First-principles data

compound  space group  theory  remark  result
trigonal GeSi2  P-3m1  DFT (PBEsol)  without LO-TO splitting  maximum zone-center phonon frequency (no LO-TO splitting) 487 cm^-1
tetragonal Ag2BePbS4  I-4  r2SCAN meta-GGA  -  lowest zone-center optical phonon frequency (negative if imaginary) 33.82 cm^-1; κL (⊥ c, 300 K) 1.090 W m-1 K-1
orthorhombic Ga6PSb5  Pmm2  HSE06 hybrid DFT  -  computed smallest direct gap 0.637 eV
trigonal Br6LiRb2Rh  P-3m1  HSE06 hybrid DFT  -  computed bandgap energy 2.79 eV
trigonal Al7Ru2  P-31m  HISS  doubtful  density of states N(E) averaged over approximately EF ± 0.2 eV 0.362 states/eV per atom
hexagonal Cu2Pt  P-62m  r2SCAN+rVV10  -  density of states N(E) averaged over approximately EF ± 0.2 eV 0.399 states/eV per atom
orthorhombic AgBaO2  Cmcm  MACE-MPA-0 (machine-learned potential)  -  formation energy from the elements -1.44 eV atom⁻¹
MgCd2Zn3Te6  Cm  MACE-MPA-0+D3(BJ) (machine-learned potential)  -  formation energy from the elements -0.42 eV atom⁻¹